Calculated properties

## rhombohedral InSc3Fe2S8 in R-3m, No. 166
GGA-PBEsol results
remark: doubtful: it includes the strain energy of another functional's geometry
formation energy referenced to the Fd-3m phases of FeIn2S4 and FeSc2S4: 14.88 meV/atom